Computed values

r²SCAN+rVV10 run on (001)-oriented polar orthorhombic Hf0.5Zr0.5O2 (space group Pca2_1) between short-circuited nitrogen-terminated TiN(111) electrodes, 8 cation planes thick, ordered alloy, rock-salt TiN strained to fit the film, abrupt single-domain model, polarization counted from cubic fluorite, with 1 O added for each outermost cation at its top interface, polarized away from the top interface, at the interface that the polarization points away from (remark: not checked against measurements; an electrode reconstructed) finished: N_contacts/A for O(film)–N(electrode) = 1.3 per nm², smallest interatomic separation between film-side O and electrode-side N = 1.22 Å, average O(film)–N(electrode) bond length = 1.22 Å, N_contacts/A for O(film)–Ti(electrode) = 18.9 per nm², smallest interatomic separation between film-side O and electrode-side Ti = 1.71 Å, average O(film)–Ti(electrode) bond length = 1.91 Å